DFT results

At the GGA-PBEsol level, cubic perovskite SrTaO3 in Pm-3m shows an electronic DOS in a window of about ±0.4 eV centered on the Fermi energy of 0.220 states/eV per atom.
At the GGA-PBE level, a substitutional Cd impurity at the Al site (site 1 of 7) in Al13Os4 in C2/m (7.69% Cd doping) shows an electronic DOS in a window of about ±0.4 eV centered on the Fermi energy of 0.273 states/eV per atom.
According to DFT-LDA, a neutral W vacancy in WTiC2 in R-3m (28-atom cell) has an electronic DOS in a window of about ±0.4 eV centered on the Fermi energy of 0.310 states/eV per atom.
According to GGA-PBE, a neutral vacant W site in Ta7W in Im-3m (cell size N_atoms = 32) has an electronic DOS in a window of about ±0.4 eV centered on the Fermi energy of 1.199 states/eV per atom.
At the DFT-LDA level, CdMnTe2 in P312 (remark: not the ground state) shows an electronic DOS in a window of about ±0.4 eV centered on the Fermi energy of 0.485 states/eV per atom, a spin polarization P close to the Fermi level of -7.20 % and a largest local magnetic moment (spin contribution) of 4.048 μB.
According to GGA-PBEsol, a substitutional Zn impurity at the Al site (site 1 of 2) in hexagonal Laves phase ZrAl2 (1 of 24 replaced) has an electronic DOS in a window of about ±0.4 eV centered on the Fermi energy of 0.407 states/eV per atom.
According to PBE+D3(BJ), a substitutional Bi impurity at the Se site (site 2 of 4) in TaW3Se8 in Pmm2 (6.25% Bi doping) has an electronic DOS in a window of about ±0.4 eV centered on the Fermi energy of 0.247 states/eV per atom.
At the rSCAN level, AuHg3SO in Pmm2 (remark: doubtful) shows an electronic DOS in a window of about ±0.4 eV centered on the Fermi energy of 0.355 states/eV per atom.